Computed values

The removal of one surface atom as SiF3(g) on Si(111):F with one F on every top-layer Si atom, plus 6.9 adsorbed F per nm² (surface unit cell of 1.15 nm²) was studied in rev-vdW-DF2//r2SCAN+rVV10 (remark: not checked against measurements; a rebuilt layer, which a real surface needn't reach; an upper bound), where its E_removal (easiest site found, any ligands from the surface) equals 2.48 eV.
The removal of one surface atom as Pd(g) on palladium (111) surface, bare before adsorption, with 15.3 × 10¹⁴ O atoms/cm² adsorbed (surface unit cell of 0.79 nm²) was studied in r2SCAN+rVV10 (remark: not checked against measurements; a rebuilt layer, which a real surface needn't reach; an upper bound; its electronic state is in doubt; r2SCAN+rVV10's magnetism here may be an artefact), where its E_removal (easiest site found, any ligands from the surface) equals 5.21 eV.
The removal of one surface atom as TiF4(g) on fluorinated anatase TiO₂(001) with 4.7 terminal F per nm², after adsorption of 6.2 HF per nm² (surface unit cell of 1.28 nm²) was studied in RPBE//r2SCAN+rVV10 (remark: not checked against measurements; a rebuilt layer, which a real surface needn't reach; an upper bound), where its E_removal (easiest site found, any ligands from the surface) equals 0.06 eV.
Within r2SCAN+rVV10, the removal of one surface atom as AlBr3(g) on AlN(0001), with OH on three in four of the top Al atoms and H2O on the rest, after replacing 9.0 OH per nm² by Br (1.00 nm² cell) (remark: not checked against measurements; a rebuilt layer, which a real surface needn't reach; an upper bound; the polar slab has an unscreened field; the starting surface has a lower form) is found to have an E_removal (easiest site found, any ligands from the surface) of 3.12 eV.
The removal of one surface atom as GaBr3(g) on (0001)-oriented GaN with NH₂ (θ = 0.75) and NH₃ (θ = 0.25) on separate top Ga atoms, after Br-for-NH₂ substitution at an areal density of 8.6 × 10¹⁴ cm⁻² (surface unit cell of 1.05 nm²) was studied in HSE06//r2SCAN+rVV10 (remark: not checked against measurements; a rebuilt layer, which a real surface needn't reach; an upper bound; the polar slab has an unscreened field), where its E_removal (easiest site found, any ligands from the surface) equals 1.27 eV.
Within rev-vdW-DF2//r2SCAN+rVV10, the removal of one surface atom as AlF3(g) on initially bare α-Al2O3(0001), after replacing 10.2 O per nm² by 2 F each (1.37 nm² cell) (remark: not checked against measurements; a rebuilt layer, which a real surface needn't reach; an upper bound) is found to have an E_removal (easiest site found, any ligands from the surface) of 3.27 eV.
Within r2SCAN+rVV10, the removal of one surface atom as CI4(g) on 4H-SiC(0001̄) with each top C singly capped by H, 12.2 H per nm² of which are replaced by I (surface unit cell of 0.98 nm²) (remark: not checked against measurements; a rebuilt layer, which a real surface needn't reach; an upper bound; on the hexagonally stacked one of this polytype's two terraces) is found to have an E_removal (easiest site found, any ligands from the surface) of 6.62 eV.
The removal of one surface atom as GeCl(g) on germanium (100)-(2×1) whose dimers each hold one OH and one hydrogen, all OH on the same side of the row, after 3.1 OH per nm² are replaced by chlorine (surface unit cell of 1.28 nm²) was studied in HSE06//r2SCAN+rVV10 (remark: not checked against measurements; an upper bound), where its E_removal (easiest site found, any ligands from the surface) equals 4.83 eV.
The removal of one surface atom as TiCl4(g) on reconstructed SrO-terminated tetragonal SrTiO₃(001) after hydroxylation, with bridging OH on two Sr and lattice OH, in which 6.6 OH per nm² have been replaced by Cl (surface unit cell of 1.21 nm²) was studied in rev-vdW-DF2//r2SCAN+rVV10 (remark: not checked against measurements; a rebuilt layer, which a real surface needn't reach; an upper bound), where its E_removal (easiest site found, any ligands from the surface) equals 7.71 eV.